{"compound": "hafnium titanium tin sulfide (Hf₄TiSnS₁₂)", "space_group": "P1̄, no. 2", "method": "hybrid DFT (HSE06)", "remark": "doubtful: it includes the strain energy of another functional's geometry", "E_mix (ref. Hf₂SnS₆ and Hf₂TiS₆, both C2/m) [meV/atom]": 10.96}